HISS gives defect complex of an oxygen vacancy and an added nitrogen atom near the a-Al₂O₃/a-SiO₂ heterointerface (0.6 Å from interface 1 on the amorphous Al₂O₃ side) (remark: one site in one model; includes a wider rearrangement of the stack; the same calculation in HSE06 missed its lab check) a (0/-1) charge transition level above the VBM of amorphous Al₂O₃ of 4.01 eV.